Calculated properties

Q: What does transition-state theory on rev-vdW-DF2//r2SCAN+rVV10 give for the reaction O-Ta(NMe2)4* + H2O + H2O → O-Ta(NMe2)3(OH)* + HNMe2 + H2O (co-reactant's ligand exchange; following O-H* + Ta(NMe2)5 → O-Ta(NMe2)4* + HNMe2; the grafted Ta is bonded to one O of the surface) on α-cristobalite SiO₂(101) with a single-silanol density of 4.9 nm⁻² (lateral cell size 1.63 nm²) (remark: r2SCAN+rVV10 missed its lab check on barriers; a barrierless path may exist; the products lie above the transition state)?
A: The log10 k for the surface reaction of the adsorbed reactant (k in s⁻¹, 100 °C) is 8.5, the log10 k for the surface reaction of the adsorbed reactant (k in s⁻¹, 200 °C) is 9.0, the log10 k for the surface reaction of the adsorbed reactant (k in s⁻¹, 300 °C) is 9.3 and the log10 k for the surface reaction of the adsorbed reactant (k in s⁻¹, 400 °C) is 9.5.